Simulation summary

| compound | space group | system | observed | method | remark | result |
|---|---|---|---|---|---|---|
| NiSi | Pmmn | (010) surface, 11.4 Å film | - | r²SCAN+rVV10 | doubtful: it includes the strain energy of another functional's geometry | E_surf 2.1 J/m^2 |
| VCoSb | F-43m | - | a = 5.801 Å (C1_b half-Heusler, 298 K) | DFT-PBEsol | - | cell length a 5.746 Å |
| HZn2PO5 | P-1 | aluminum incorporated on the zinc sublattice (site 1 of 2), 1 in 8 | - | r²SCAN+rVV10 | doubtful: it includes the strain energy of another functional's geometry | substitutional energy -0.7 eV |
| InGaScAlO6 | Cm | - | - | MACE-MPA-0+D3(BJ) (machine-learned potential) | - | mean atomic volume 12 Å³/atom |
| Lu4IrCuZn2 intermetallic | R-3m | (10-10)-oriented surface, 6.9 Å film | - | vdW-DF2 | - | density of states within about 0.2 eV of the Fermi energy 0.633 states/eV per atom |
| Pb2ZrTiO6 (PZT 50/50) | Amm2 | neutral vacant oxygen site (next to 2 Ti), 30-atom cell | - | DFT-PBEsol | - | calculated widest gap in the density of states around E_F 1.175 eV; calculated energy separation between the highest filled and lowest empty states 0.718 eV |
| NiSi2 (nickel disilicide) | Fm-3m | (111)-oriented surface, 6.2 Å film | - | DFT-PBEsol | - | density of states within about 0.2 eV of the Fermi energy 0.427 states/eV per atom |
| ordered In0.5Ga0.5S | Pmn21 | - | - | WC | - | calculated VBM–CBM gap 1.3 eV |
| silver tantalum antimonide AgTa2Sb3 | P-4m2 | magnesium incorporated on the silver sublattice, 1 in 4 | - | DFT-PBE | - | density of states within about 0.4 eV of the Fermi energy 0.481 states/eV per atom |
| Ta2NbC3 | Immm | (001) surface, 4.8 Å film | - | DFT (LDA) | - | WF 4.6 eV |
| CdGeN2 | R3m | (11-20) surface, 6.7 Å film | - | DFT (LDA) | - | conduction band minimum below the vacuum level 5.3 eV |
| niobium tungsten carbide NbWC | P4/nmm | zirconium incorporated on the niobium sublattice, 1 in 8 | - | SCAN | doubtful: it includes the strain energy of another functional's geometry | substitutional energy -1.2 eV |
| Na6Cl5I | Cmmm | neutral vacant sodium site (site 1 of 4), 24-atom cell | - | SCAN | - | net spin magnetic moment per cell 1 Bohr magnetons; highest spin moment of any atom 0.250 Bohr magnetons |
| GaAlSbAs | Pm | - | - | DFT-PBEsol | - | mass per unit volume 4.722 g/cc; mean nearest-neighbor separation 2.526 Å; average bond length from Sb to its 4 closest atoms 2.623 Å; average bond length from As to its 4 closest atoms 2.498 Å |
| zinc tin selenide ZnSnSe2 | Pm | antimony incorporated on the tin sublattice, 1 in 8 | - | DFT-PBEsol | - | cell length a 4.006 Å; unit-cell edge length b 4.060 Å; length of lattice vector c 6.544 Å; mean dopant-site bond length (CN = 8) 3.253 Å; relative change in volume per atom -0.755 % |
| KInTe2 | I4/mcm | - | - | PBEsol0 | - | calculated VBM–CBM gap 2.2 eV |
| tantalum vanadium nitride TaVN2 | P-6m2 | (11-20)-oriented surface, 7.1 Å film | - | DFT-r2SCAN | doubtful | calculated VBM–CBM gap 0.0 eV |
| (100)-oriented tetragonal strontium magnesium tungstate surface | - | 5.6 Å film | - | DFT-PBEsol | - | conduction band minimum below the vacuum level 2.2 eV |
| Fe2O3 (iron(III) oxide) | R-3c | (0001)-oriented surface, 8.8 Å film | - | DFT-PBEsol | - | density of states within about 0.2 eV of the Fermi energy 0.780 states/eV per atom; spin polarization near E_F -93.55 %; highest spin moment of any atom 3.421 Bohr magnetons |
| HfZrSiGeO8 | I-4m2 | - | - | DFT-HSE06 | doubtful: it includes the strain energy of another functional's geometry | HfZrSi2O8–HfZrGe2O8 mixing energy (I-4m2 endmembers as reference) 7.404 meV per atom |
| (100)-oriented B31 manganese phosphide surface | - | 7.8 Å film | - | DFT-PBE | - | mean nearest-neighbor separation 2.292 Å; extent of the slab's atomic coordinates along the surface normal 7.230 Å; shortest interatomic distance d_min 2.282 Å |
| ScTaGe2Te2 | P4mm | neutral native tellurium interstitial, 24-atom cell, from the pure elements | - | DFT-PBEsol | - | formation energy 6.1 eV |
| iridium zinc boride Ir2ZnB2 | I4/mmm | magnesium incorporated on the zinc sublattice, 1 in 5 | - | DFT-PBEsol | - | cell length a 2.958 Å; length of lattice vector c 12.69 Å; mean dopant-site bond length (CN = 12) 2.756 Å; relative change in volume per atom 0.787 % |
| Zn3CdTeSe2S | Cm | - | - | PBE+D3 | - | hole conductivity effective mass (directional harmonic mean) 0.235 m0 |
| TaWMo2Si8 | Pmmm | neutral O interstitial, 24-atom cell | - | DFT-r2SCAN | - | density of states within about 0.4 eV of the Fermi energy 0.185 states/eV per atom |
| AuAg9In2 intermetallic | P4/mmm | neutral gold on the indium site, 24-atom cell | - | DFT-PBEsol | doubtful | density of states within about 0.4 eV of the Fermi energy 0.259 states/eV per atom |
| CrFe2 intermetallic | P-3m1 | - | - | vdW-DF | - | magnetic moment per atom 1.2 μB per atom |
| MgO (magnesium oxide) | Fm-3m | - | band gap 7.8 eV (magnesia) | DFT-HSE06 | - | calculated VBM–CBM gap 6.5 eV |
| TaNbRu2 | P4/mmm | W substituting for Ta, 1 in 8 | - | MACE-MPA-0 (machine-learned potential) | - | substitutional energy 0.8 eV |
| NbNiAl2 | I-4m2 | (100) surface, 7.5 Å film | - | DFT-r2SCAN | - | WF 4.0 eV |
| BaCa3F4Cl4 | I4mm | - | - | DFT-PBE | doubtful | hole conductivity effective mass (directional harmonic mean) 1.507 m0 |
| CaCl2 | - | (001) film, about 10 Å thick, with Ba for the outermost Ca | - | HSE06@PBE | - | calculated VBM–CBM gap 5.3 eV |